Task: estimate the HSE06 + spin-orbit coupling result for holes in Cu2MgSnTe4 (space group I-42m).
Answer: Seebeck coefficient (1e+18 cm⁻³ doping, 300 K) 448 μV K⁻¹, Seebeck coefficient (1e+19 cm⁻³ doping, 300 K) 254 μV K⁻¹, Seebeck coefficient (1e+20 cm⁻³ doping, 300 K) 94 μV K⁻¹ and Seebeck coefficient (1e+21 cm⁻³ doping, 300 K) 28 μV K⁻¹

Q: What does r²SCAN give for Mg₄Rh₇P₆ (space group Im3̄m)?
A: The intrinsic resistivity at 300 K is 63.0 μΩ cm.